Computed values

| Formula | Space group | Functional | Remark | Formation energy [eV/atom] |
|---|---|---|---|---|
| NbW<sub>3</sub> | P4/mmm | mBEEF | - | -0.07 |
| CsSnGaF<sub>6</sub> | P1 | hybrid DFT (HSE06) | - | -2.67 |
| Ti<sub>2</sub>AuH<sub>2</sub> | I4/mmm | r²SCAN+rVV10 | - | -0.49 |
| Sn<sub>4</sub>Se<sub>7</sub>S | R3m | DFT (r2SCAN) | - | -0.43 |
| Ge3S2Se4 | P-3m1 | optB88-vdW | doubtful: it includes the strain energy of another functional's geometry | -0.21 |
| Hg<sub>4</sub>Zn<sub>2</sub>SeTe<sub>5</sub> | Cm | DFT-PBEsol | - | -0.23 |
| Mg<sub>3</sub>CdZr<sub>4</sub>Zn<sub>4</sub> | I4mm | DFT (LDA) | doubtful: it includes the strain energy of another functional's geometry | -0.13 |
| KGaTe<sub>2</sub> | I4/mcm | hybrid DFT (HSE06) | - | -0.82 |